Computed values

According to r2SCAN+rVV10, a shorted capacitor of polar (Pca21) HfO2 (001) between Si-ended WSi2(001) electrodes (8 cation planes thick, tetragonal WSi2 strained to fit the film, abrupt single-domain model, polarization counted from cubic fluorite, polarized from bottom to top, with one O moved from the film's outermost layer into the electrode at the top interface, one per 52 Å², neutral cell, planes counted from the interface that the polarization points away from) (remark: not checked against measurements) has an out-of-plane polar displacement of cations relative to anions in cation layer 2 of 0.29 Å, an out-of-plane polar displacement of cations relative to anions in cation layer 3 of 0.29 Å, an out-of-plane polar displacement of cations relative to anions in cation layer 4 of 0.30 Å, an out-of-plane polar displacement of cations relative to anions in cation layer 5 of 0.30 Å, an out-of-plane polar displacement of cations relative to anions in cation layer 6 of 0.31 Å and an out-of-plane polar displacement of cations relative to anions in cation layer 7 of 0.31 Å.